First-principles data

We ran r2SCAN shifted to the HSE06 gap on K2Bi(CO3)(PO4) (P21/m) and found that its photon energy at which the direct absorption coefficient reaches 1 μm⁻¹ is 5.36 eV, its theoretical offset of the absorption onset above the band gap is 0.06 eV, its photon energy at which the direct absorption coefficient reaches 10 μm⁻¹ is 5.39 eV, its α_dir(589 nm) is 0.00 per μm and its η_max of an ideal 0.5 μm thick solar cell (direct transitions only) is 0.0 %.

We ran r2SCAN shifted to the HSE06 gap with spin–orbit coupling on CaBi2F8 (I4/mmm) and found that its photon energy at which the direct absorption coefficient reaches 1 μm⁻¹ is 5.63 eV, its theoretical offset of the absorption onset above the band gap is 1.09 eV, its photon energy at which the direct absorption coefficient reaches 10 μm⁻¹ is 5.79 eV, its α_dir(589 nm) is 0.00 per μm and its η_max of an ideal 0.5 μm thick solar cell (direct transitions only) is 0.0 %.